Compound; Method; Shortest centre–ligand La–C bond length [angstrom]; Upper end of the range of central La to ligand C distances [angstrom]; La-O bond length (central atom to ligand) [angstrom]; IAO atomic charge at the La center [e]; Central-atom La charge from Bader charge analysis [e]
gaseous LaCp3(OH2); PBE0-D3(BJ); 2.811; 2.883; 2.655; 1.11; 1.90